Calculated properties

With r2SCAN+rVV10, we obtain for ZrO2:Y,H (P21/c monoclinic) with 6.25% cation-site Y and 3.12% anion-site H (zero stress, one Zr30Y2O62H2 special quasirandom structure (SQS)) a cell angle beta of 99.2 degrees and a crystal volume per cation-sublattice site of 35.39 Å^3.